Computed values

HSE06 on r2SCAN geometries gives an O atom (bonded to 1 In, 1 Ga and 1 Zn; 3.21 Å from the defect) at interstitial H (charge +1; as a hydroxyl; nearest metals Ga at 2.4 Å, In at 2.7 Å, Ga at 2.8 Å, Zn at 2.9 Å and In at 3.5 Å) in low-density a-InGaZnO4 model with ρ = 5.53 g·cm⁻³ (remark: such values missed their lab check; a learned potential made the glass) a ¹⁷O C_Q of 4.68 MHz.